According to PBE0-D3(BJ)//ωB97X-D3(BJ), the gas-phase dissociative ionization e⁻ + GeH2(NMe2)2 → GeH2(NMe2)⁺ + NMe2 + 2 e⁻ (remark: not checked against measurements) has a 0 K thermochemical limit for the reaction of 9.32 eV.

According to CCSD(T)//ωB97X-D3(BJ), the gas-phase dissociative ionization e⁻ + RuClBr2 → RuClBr + Br⁺ + 2 e⁻ (remark: not checked against measurements) has a 0 K thermochemical limit for the reaction of 13.59 eV.

At the B2GP-PLYP-D3(BJ)//ωB97X-D3(BJ) level, dissociative electron capture by gaseous ZrCl(OH)3 to form the ZrCl(OH)2⁻ anion and neutral OH (remark: not checked against measurements) shows a 0 K thermochemical limit for the reaction of 4.78 eV.

According to ωB97M-V//ωB97X-D3(BJ), the gas-phase ion-pair formation e⁻ + HiPr-amd → (CH3)2CHNHC(CH3)NC(CH3)2⁺ + H⁻ + e⁻ (parent molecule: N,N'-diisopropylacetamidine) (remark: not checked against measurements) has a 0 K thermochemical limit for the reaction of 7.68 eV.

According to B2GP-PLYP-D3(BJ)//ωB97X-D3(BJ), the gas-phase dissociative electron attachment e⁻ + MoF5(NHtBu) → MoF4(NHtBu)⁻ + F (remark: not checked against measurements) has a 0 K thermochemical limit for the reaction of 1.00 eV.

At the ωB97M-V//ωB97X-D3(BJ) level, the gas-phase dissociative ionization e⁻ + Si2H6 → Si2H5⁺ + H + 2 e⁻ (remark: not checked against measurements) shows a 0 K thermochemical limit for the reaction of 11.30 eV.

According to r²SCAN-D4//ωB97X-D3(BJ), the gas-phase dissociative ionization e⁻ + InH(OEt) → InH + OEt⁺ (rearranged) + 2 e⁻ (remark: not checked against measurements) has a 0 K thermochemical limit for the reaction of 8.31 eV.

At the B2GP-PLYP-D3(BJ)//ωB97X-D3(BJ) level, the gas-phase dissociative electron attachment e⁻ + SnH2(OH2) → SnH(OH2)⁻ (as loosely held pieces) + H (remark: not checked against measurements) shows a 0 K thermochemical limit for the reaction of 1.51 eV.

At the r²SCAN-D4//ωB97X-D3(BJ) level, the gas-phase dissociative ionization e⁻ + Si(vinyl)F → SiF⁺ + C2H3 + 2 e⁻ (remark: not checked against measurements) shows a 0 K thermochemical limit for the reaction of 11.00 eV.

According to PBE0-D3(BJ)//ωB97X-D3(BJ), the process FeOF(g) + e⁻ → FeF(g) + O⁺(g) + 2e⁻ (remark: not checked against measurements; a ground state's spin is unsure) has a 0 K thermochemical limit for the reaction of 18.10 eV.

At the ωB97M-V//ωB97X-D3(BJ) level, the gas-phase dissociative ionization e⁻ + Mo(NtBu)2(NH2)2 → Mo(NtBu)(NH2)2⁺ + NtBu + 2 e⁻ (remark: not checked against measurements) shows a 0 K thermochemical limit for the reaction of 10.86 eV.

At the B2GP-PLYP-D3(BJ)//ωB97X-D3(BJ) level, the gas-phase dissociative electron attachment e⁻ + RuClBr3 → RuClBr2 + Br⁻ (remark: not checked against measurements) shows a 0 K thermochemical limit for the reaction of -0.89 eV.